DFT results

Task: estimate the r2SCAN+rVV10 result for CuC10N2H6I4Cl2 [P-1].
Answer: second-order elastic constant C$_{24}$ 4.3 GPa, second-order elastic constant C$_{25}$ -1.3 GPa, second-order elastic constant C$_{26}$ -0.7 GPa, second-order elastic constant C$_{34}$ 3.1 GPa, second-order elastic constant C$_{35}$ -6.0 GPa and second-order elastic constant C$_{36}$ -3.6 GPa

Task: estimate the r2SCAN+U result for CrMgLa$_{2}$O$_{6}$ [P$\bar{1}$].
Answer: second-order elastic constant C$_{24}$ -29.9 GPa, second-order elastic constant C$_{25}$ 14.9 GPa, second-order elastic constant C$_{26}$ 7.8 GPa, second-order elastic constant C$_{34}$ -1.5 GPa, second-order elastic constant C$_{35}$ -6.4 GPa and second-order elastic constant C$_{36}$ 10.2 GPa

Q: What does r2SCAN give for Zr2TiRh3 [Immm]?
A: The second-order elastic constant C$_{44}$ is 93.5 GPa, the second-order elastic constant C$_{55}$ is 39.6 GPa and the second-order elastic constant C$_{66}$ is 79.6 GPa.

Q: What does r2SCAN give for CdCo$_{3}$N [Pm$\bar{3}$m]?
A: The second-order elastic constant C$_{11}$ is 348 GPa, the second-order elastic constant C$_{12}$ is 126 GPa and the second-order elastic constant C$_{44}$ is 87.6 GPa.

Q: What does r2SCAN give for Ga$_{4}$Ca$_{3}$O$_{9}$ [Cmm2]?
A: The second-order elastic constant C$_{11}$ is 191 GPa, the second-order elastic constant C$_{12}$ is 77.1 GPa, the second-order elastic constant C$_{13}$ is 61.5 GPa, the second-order elastic constant C$_{22}$ is 163 GPa, the second-order elastic constant C$_{23}$ is 60.0 GPa and the second-order elastic constant C$_{33}$ is 184 GPa.

Q: What does r2SCAN give for monoclinic BaCO$_{3}$ [P2$_{1}$/m]?
A: The second-order elastic constant C$_{44}$ is 16.5 GPa, the second-order elastic constant C$_{55}$ is 15.0 GPa, the second-order elastic constant C$_{66}$ is 36.9 GPa, the second-order elastic constant C$_{15}$ is -12.4 GPa, the second-order elastic constant C$_{25}$ is -3.1 GPa and the second-order elastic constant C$_{35}$ is -20.9 GPa.

Q: What does r2SCAN give for Rb$_{3}$HSe$_{2}$O$_{8}$ [C2/c]?
A: The second-order elastic constant C$_{46}$ is 4.7 GPa.

Task: estimate the r2SCAN+U result for ordered Sr$_{1.5}$Ca$_{0.5}$NiWO$_{6}$ [P1].
Answer: second-order elastic constant C$_{11}$ 256 GPa, second-order elastic constant C$_{12}$ 102 GPa, second-order elastic constant C$_{13}$ 119 GPa, second-order elastic constant C$_{22}$ 243 GPa, second-order elastic constant C$_{23}$ 106 GPa and second-order elastic constant C$_{33}$ 243 GPa